Compound	Space group	Case	Functional	Remark	Substitution energy [eV]
copper germanium sulfide	Imm2	sulfur-site nitrogen (next to 3 Cu and 1 Ge), 1 in 15	HSE06	-	2.6
hexagonal InGaO3	P63/mmc	B substituting for Ga, 1 in 6	HSE06	doubtful: it includes the strain energy of another functional's geometry	1.2
Cu₂TlInS₄	I-4	thallium-site tin, 1 in 4	MS-B86bl	doubtful: it includes the strain energy of another functional's geometry	0.0
Ba2TaRuO6	Fm-3m	Sb substituting for Ta, 1 in 4	PBEsol	-	6.6